{"compound": "2H-SiC", "space_group": "P63mc", "system": "started as wurtzite", "method": "DFT (PBEsol)", "relative energy E_rel (reference: R3m structure) [meV atom⁻¹]": 3.01}